Computed values

With r2SCAN ΔSCF, we obtain for a Zn atom (with a share of the trapped electrons; neighbours O at 1.96, 2.09 and 2.34 Å; nearest metal Zn at 2.49 Å; 2.47 Å from the defect) at interstitial H (charge -1; as a hydroxyl; nearest metals Ga at 2.4 Å, Zn at 2.5 Å, Zn at 2.5 Å, Zn at 2.9 Å and Ga at 3.1 Å) in low-density a-InGaZnO4 model with ρ = 5.53 g·cm⁻³ (remark: not checked against measurements; a learned potential made the glass; it may ionize in a larger cell; metals trap two of the electrons, and in HSE06 such forms are almost never as stable as charge +1; includes a lasting rearrangement of the glass; without the cell's charged background, about 0.2 eV higher per unit of positive charge) a core-level Zn 2p binding-energy shift (relative to its element's mean in the defect-free film) of -0.20 eV.
Calculations on the ligand transfer F* + TiCl4 → Cl* + TiFCl3, which hands Cl to a top Al atom (originally bonded to 3 O and 3 F) on fluorinated α-Al2O3(0001), with 15.3 F per nm² (1.37 nm² cell) with r2SCAN+rVV10 (remark: this method missed its lab check on barriers; a surface atom is also pulled from its site) yield an activation barrier (from the adsorbed state) of 2.49 eV, a transition-state energy (relative to the separated reactants) of 2.15 eV and a reverse barrier (from the adsorbed products) of 0.71 eV.
With PBEsol on r2SCAN geometries, we obtain for S_Cu at the unstable stacking fault along the 1/6[11-2] slip path on (111) in copper (No. 225) (remark: not checked against measurements) a segregation energy (on the site nearest the fault plane, negative if bound) of -0.179 eV.
With r2SCAN+rVV10, we obtain for one N2 molecule in HfO2 (amorphous) (saddle-point configuration at one amorphous cell's Hf5O5 ring bottleneck, nearest atom 1.69 Å from the center in the gas-free matrix, minimum penetrant–matrix distance N–O 2.11 Å) (remark: a learned potential made the glass; bonds of the glass change; for the intact gas, which may also react with the glass; a lower path may be missing) a Bader charge of the molecule of -0.24 e, a bond length in the molecule of 1.124 Å, a largest displacement of an atom of the glass of 0.92 Å and a strain energy of the glass of 2.21 eV.
With r2SCAN+rVV10, we obtain for the band of the rock of CH3 bonded to Si (mixed with the antisymmetric Si-C stretch of CH3 bonded to Si; motion of the slab's own bonds; the 3rd highest in wavenumber of 3 such; 10 modes per cell) on silylated amorphous SiO2 at coverages of 2.1 nm⁻² for OSi(CH3)3 and 2.1 nm⁻² for OH (computational cell 1.5 nm² in area) (remark: such values missed their lab check in r2SCAN+rVV10; one small patch, and a learned potential made the glass; less sure, as it couples to atoms that were held) a harmonic wavenumber of the band's lowest mode of 664 cm-1 and a harmonic wavenumber of the band's highest mode of 699 cm-1.
Calculations on gaseous MoO2Cl (name: chlorodioxomolybdenum) with binary-encounter-Bethe (BEB) theory on Hartree-Fock orbitals with an ωB97M-V threshold (remark: not checked against measurements; Hartree-Fock's electronic state may differ from DFT's) yield a total electron-impact ionization cross section at 10 eV of 0.0146 Å², a total electron-impact ionization cross section at 12 eV of 0.131 Å², a total electron-impact ionization cross section at 15 eV of 0.715 Å², a total electron-impact ionization cross section at 20 eV of 2.61 Å², a total electron-impact ionization cross section at 30 eV of 5.53 Å² and a total electron-impact ionization cross section at 50 eV of 8.16 Å².
With r2SCAN meta-GGA, we obtain for N on O's site in amorphous In-Ga-Zn oxide (In:Ga:Zn = 10:1:1) (mean over sites) (remark: a learned potential made the glass; not checked against measurements, and a related check on crystals missed; the RPA puts such levels lower in energy) a transition level below conduction band (+1/-1) of 0.27 eV.
With r2SCAN on r2SCAN+rVV10 geometries, we obtain for one HF molecule in porous organosilicate glass (SiCOH) with two methyl groups to three Si (modelled as Si27C18O45H54) (at one cell's bottleneck, centred 2.18 Å from the nearest atom of the undisturbed glass, closest contact H to H 2.25 Å) (remark: not checked against measurements; the glass is a bond-switching model; a lower path may be missing) a barrier to permeation (highest point of the easiest path through the glass, relative to the free gas) of -0.14 eV and a barrier to diffusion (highest point of the easiest path through the glass, relative to the lowest site) of 0.29 eV.